DFT results

TaNi2Te2 (space group #62) by optB88-vdW → density 9.08 g/cm3, DOS(EF) 0.56 per eV per atom
Co3IrGe3Sb6Se3 (space group #148) by r²SCAN+rVV10 → density 7.61 g/cm3, decomposition energy (negative if stable) 54 meV per atom, cohesive energy per atom 3.98 eV/atom
CsTh3N4 (space group #166) by r²SCAN+rVV10 → density 9.38 g/cm3, decomposition energy (negative if stable) 133 meV per atom, cohesive energy per atom 6.40 eV/atom, DOS(EF) 0.23 per eV per atom
TiOs3Al2 (space group P-3m1) by r2SCAN → density 13.44 g/cm3, decomposition energy (negative if stable) 2 meV per atom, cohesive energy per atom 6.60 eV/atom, DOS(EF) 0.54 per eV per atom
PdPtGe (space group #119) by r2SCAN → density 12.54 g/cm3, decomposition energy (negative if stable) 41 meV per atom, cohesive energy per atom 5.00 eV/atom, DOS(EF) 0.26 per eV per atom
NaZr6Ti3Nb6N12S6 (space group #189) by r2SCAN → density 5.72 g/cm3, cohesive energy per atom 6.42 eV/atom, DOS(EF) 0.213 per eV per atom
In31Bi29O (space group #1) by r²SCAN+rVV10 → density 8.72 g/cm3, decomposition energy (negative if stable) 36 meV per atom, cohesive energy per atom 2.66 eV/atom, DOS(EF) 0.25 per eV per atom
Cs4PtSn9 (space group #67) by r²SCAN+rVV10 → density 4.88 g/cm3, decomposition energy (negative if stable) 49 meV per atom, cohesive energy per atom 3.21 eV/atom
Rb2C9 (space group #191) by r2SCAN → density 3.32 g/cm3, cohesive energy per atom 6.34 eV/atom, DOS(EF) 0.303 per eV per atom
NaBiSe2 (space group C2/c) by r²SCAN+rVV10 → density 6.13 g/cm3, cohesive energy per atom 3.10 eV/atom; vs expt.: NaBiSe2 (NaCl type, disordered cations, Fm-3m): density 6.4 g/cm³ (powder, pycnometer)
CuScTi4O10 (space group #12) by r²SCAN+U → density 3.85 g/cm3
Fe7Be6Al (space group #123) by r2SCAN → density 5.59 g/cm3, decomposition energy (negative if stable) 105 meV per atom, cohesive energy per atom 4.32 eV/atom, DOS(EF) 0.37 per eV per atom
W18MoNS34 (space group #156) by r²SCAN+rVV10 → density 7.77 g/cm3, decomposition energy (negative if stable) 90 meV per atom, cohesive energy per atom 5.74 eV/atom
SrNd2Ga2O7 (space group #9) by r2SCAN → density 6.96 g/cm3
CsLa3Al2Si2Te2 (space group #166) by r²SCAN+rVV10 → density 5.12 g/cm3, cohesive energy per atom 4.62 eV/atom, DOS(EF) 0.41 per eV per atom
Au4Ge3P5 (space group P1) by r2SCAN → density 8.17 g/cm3, decomposition energy (negative if stable) 19 meV per atom, cohesive energy per atom 3.67 eV/atom, DOS(EF) 0.16 per eV per atom
RbNaNi2Ir2AlSi3 (space group P4mm) by r²SCAN+rVV10 → density 6.61 g/cm3, decomposition energy (negative if stable) 155 meV per atom, cohesive energy per atom 4.92 eV/atom, DOS(EF) 0.44 per eV per atom
CsAg7Bi8F32 (space group #123) by r²SCAN0 → density 7.06 g/cm3, decomposition energy (negative if stable) 36 meV per atom
Cu2ZnSiS4 (space group #12) by r²SCAN+rVV10 → density 3.94 g/cm3, cohesive energy per atom 3.99 eV/atom; vs expt.: Cu2ZnSiS4 (α, orthorhombic): density 3.964 g/cm³ (X-ray density)
CrB-type TaB by PBEsol → density 14.34 g/cm3, DOS(EF) 0.22 per eV per atom; vs expt.: density 14.29 g/cm³ (orthorhombic, X-ray density)
Y2Co3Al9 (space group #63) by r2SCAN → density 4.57 g/cm3, decomposition energy (negative if stable) -5 meV per atom, cohesive energy per atom 4.44 eV/atom, DOS(EF) 0.41 per eV per atom
K3CuF6 (space group Ia-3) by r2SCAN → density 2.82 g/cm3, decomposition energy (negative if stable) 68 meV per atom, cohesive energy per atom 3.67 eV/atom
La10Bi8O27 (space group #1) by r2SCAN → density 7.09 g/cm3, decomposition energy (negative if stable) 3 meV per atom, cohesive energy per atom 5.65 eV/atom
BaHf3V8O24 (space group #2) by HSE06 → density 4.72 g/cm3, decomposition energy (negative if stable) 51 meV per atom